Calculated properties

At the HSE06 (relaxed in HSE06) level, the O-site N dopant in amorphous InGaZnO (In/Ga/Zn = 5/1/3) (at an O site originally bonded to Ga at 1.88 Å, In at 2.16 Å, In at 2.18 Å, In at 2.23 Å, Fermi level at the conduction band minimum, against ½N2 and ½O2) (remark: a learned potential made the glass; not checked against measurements, and a related check on crystals missed; one site in one model) shows a formation energy (charge +1) of 5.56 eV, a formation energy (charge 0) of 5.13 eV and a formation energy (charge -1) of 4.59 eV. According to r²SCAN+rVV10//rev-vdW-DF2, the dissociation of adsorbed Al(N(CH3)2)2F into adsorbed Al(N(CH3)2)2 and F on Al-terminated Al3Ti(110) (remark: the same calculation in rev-vdW-DF2 missed its lab check) has an activation barrier from the adsorbed reactant of 0.71 eV and an energy of the transition state relative to the gas-phase reactant of -2.37 eV. At the CCSD(T)//PBE0-D3(BJ) level, the gas-phase reaction GeCl3(OEt) → GeCl2(OEt) + Cl shows a bond dissociation enthalpy at 298 K of 382.4 kJ/mol. According to HSE06 on r²SCAN geometries, a Ga atom (neighbours O at 1.83, 1.87 and 1.89 Å; nearest metal Ga at 2.63 Å; 1.85 Å from the defect) with the most spin in its sphere at an O vacancy holding one H (charge 0; as H on metal; the missing O was bonded to 3 Ga; nearest metals Ga at 1.7 Å, Ga at 1.9 Å, Ga at 2.1 Å, Ga at 3.4 Å and Ga at 3.5 Å) in amorphous gallium zinc oxide with an atomic Ga:Zn ratio of 5:1 (remark: not checked against measurements; a learned potential made the glass; it may ionize in a larger cell; this method's Ga and In couplings were 30 to 70% too small in two measured radicals; the isotropic part lacks core polarization; this form is never the stable one in HSE06) has an isotropic ⁶⁹Ga hyperfine coupling of 1638 MHz, a principal ⁶⁹Ga hyperfine value (smallest in size) of 1588 MHz, a principal ⁶⁹Ga hyperfine value (middle in size) of 1590 MHz and a principal ⁶⁹Ga hyperfine value (largest in size) of 1736 MHz. According to r²SCAN+rVV10 on r²SCAN geometries, an extra Ru atom in amorphous SiO2 with one OH group to six Si (charge 0, mean over cells' lowest sites) (remark: not checked against measurements; the glass is a bond-switching model) has a solution energy (against bulk Ru) of 4.16 eV and a solution energy (against a free Ru atom) of -2.51 eV. According to r²SCAN, the oxygen vacancy near the interface of nitridation-treated SiO2 on the polar surfaces of 4H-SiC (4.3 Å into the amorphous SiO2 from interface 2, the C face, (000-1), of 4H-SiC against nitrided SiO2, at a site bonded to 2 Si) (remark: one site in one model; shallow levels aren't counted) has a stable charge across the gap of 4H-SiC of 0.00 e. According to r²SCAN+rVV10, a free-standing (001) slab of monoclinic (P21/c) ZrO2 with 2 cation layers (bare) (remark: not checked against measurements; it may have no barrier to the lower form; only metastable) has an effective coordination number in cation layer 1 (counted from the surface, mean of both faces) of 4.8. According to r²SCAN+rVV10, the reaction [C6H5N]H* + Mo(NMe2)4 → [C6H5N]Mo(NMe2)3* + HNMe2 (Mo(NMe2)4 = tetrakis(dimethylamido)molybdenum) at a full inhibitor layer of aniline (bound by aniline + OH* → C6H6N* + H2O; 4.5 per nm²) on amorphous Al2O3 surface with an OH density of 7.2 nm⁻² (1.11 nm² cell) (remark: not checked against measurements; from a constrained structure, not a true saddle; one patch of a glass that a learned potential made; the slab has a lower form) has a transition-state energy (relative to the separated reactants) of 5.35 eV and an activation barrier (from the adsorbed state) of 6.01 eV.